DFT results

MACE-MPA-0 (machine-learned potential) run on TiTaN₂ [#25] finished: energy difference ΔE with respect to the Imm2 arrangement having 62% dissimilar-atom pairs = 11.54 meV/atom